compound; space group; functional; highest lattice vibrational frequency [1/cm]; ωLO,max at Γ [1/cm]; average phonon frequency [1/cm]; Debye temperature from the mean lattice vibrational frequency [K]; maximum phonon gap width Δω_max [1/cm]; zero-point energy [meV per atom]
BaCuInF7; C2/c; r2SCAN meta-GGA; 565; 564; 242; 465; 22; 45.1